First-principles data

Compound  System  Theory  Remark  Shortest H-W distance (adsorbate H, surface W) [Å]
H(ads) on tetragonal WSi2(112) with Si termination and 16.9 F(ads) per nm² already present  1.24 nm² cell  rev-vdW-DF2  the surface itself rearranges; the layer rearranges into a lower form than its reference; the layer has a lower arrangement that the search missed; may include a further rebuilding of the surface  1.74